Simulation summary

Cu–0.39% Zr with a grain size of 30 nm and Σ5(310) grain boundaries / PBE segregation energy in McLean's isotherm / solute concentration in the grain interior 0.007 at%
SrSmAl6 in P-6m2 / DFT-r2SCAN / formation energy -0.3 eV/atom
Br-terminated Si-face 3C-SiC(111) under −2% strain / DFT-PBEsol / grafting energy E_graft 0.390 eV per site
ZrW in Pm-3m / r2SCAN+rVV10 / average volume per atom 19 Å3/atom
CsCaAs in P4/nmm / r2SCAN+rVV10 / K_0 24 GPa / shear modulus μ 12 GPa / tensile modulus 31 GPa
Sn-doped Cu (dilute limit, 425 °C) / PBEsol barriers and modes in the five-frequency model / log10 impurity diffusivity [cm^2/s] -14.89
BaLuInTe4 in Pnma / r2SCAN+rVV10 / net magnetic moment μ 0.0 μB per atom
SiPoO4 in I41/amd / DFT-r2SCAN / formation energy -2.0 eV/atom
Sr2La7In3N3 in Cmmm / DFT-PBE / net magnetic moment μ 0.0 μB per atom
MoS2: monolayer MoS2 with 1 H added and 3 Mo removed, structure 7ae2af / our DFT code (PBEsol) / energy relative to the initial configuration -2.20 eV
+0.45% strained GaAs with Ge at a concentration of 1×10¹⁷ cm⁻³ / VASP (PBEsol) (remark: the next with an even envelope) / splitting ΔE to the next level 14.8 meV
Mg3Zr in I-43m / DFT-r2SCAN / average volume per atom 23 Å3/atom
LiGaSnO4 in P4122 / r2SCAN+rVV10 / DOS effective mass of electrons m_de 0.32 m_0 / m*_e along the lightest axis 0.32 m_0 / maximum directional electron effective mass 0.34 m_0 / CB to CB+1 separation ΔE at the CBM k-point 2.51 eV / density of states effective mass of holes m_dh 11.75 m_0 / m_h* along the lightest direction 4.47 m_0
CsDy(SO4)2 in P-3m1 / DFT-r2SCAN (remark: 4f levels left out) / theoretical band gap 6.1 eV
niobium dioxide fluoride (NbO2F) in Pma2 / r2SCAN+D4 / ρ 3.99 g/cc; vs observed: NbO2F (cubic, Pm-3m): density = 4 g/cm³ (298 K)
LaTeCl in P4/nmm / DFT-r2SCAN / average volume per atom 29 Å3/atom
K2Hg(SeO3)2 in R-3m / DFT-r2SCAN / hole polaron level depth (ε_pol − E_VBM) 1.71 eV / self-trapping energy E_ST of a hole 0.69 eV
CsCu3Au6 in P-31m / DFT-PBE / ρ 10.88 g/cc / energy relative to competing phases 88 meV atom⁻¹ / cohesive energy E_c 2.99 eV/atom / density of states at the Fermi energy 0.34 per eV per atom
K3Lu2Cu3S6 in C2/m, element: Cu, temperature: 600, vacancies: 0 / PET-MAD corrected by r2SCAN, by classical dynamics / log₁₀ D*_Cu (600 K, perfect crystal, value or upper limit) -5.32 log₁₀ of cm²/s / log σ_ion (or upper bound) for Cu in the ideal lattice from DFT-corrected MLIP MD at T = 600 K -0.42 S/cm / activation energy for Cu diffusion in the perfect crystal from MD with a DFT-corrected potential 0.17 eV
Eu2PaO4Cl in P4/mmm / DFT-HSE06 / formation energy -3.3 eV/atom
KLuSnO4 in Pmmn / DFT-HSE06 / theoretical band gap 4.0 eV
HfN on 2.1 nm HfO2 and 0.5 nm SiO2, oxygen plane with 2 C and 1 N, contact plane with 1 Ti / our DFT code (LDA) / threshold voltage (Vt) 0.129 V / log10(J_G) -3.29 A/cm² / areal carrier density in the channel 10.1 10¹²/cm² / EWF 4.33 eV / ideal work of separation 9.15 J/m^2
H3C/F-terminated Si dimer (H3C–Si–Si–F) / DFT-PBE / destabilisation due to strain and steric congestion 0.17 eV per dimer / electron removal energy 4.78 eV
PtCd in P4/mmm / DFT-PBE / ρ 14.59 g/cc / energy relative to competing phases -56 meV atom⁻¹ / cohesive energy E_c 3.46 eV/atom / density of states at the Fermi energy 0.28 per eV per atom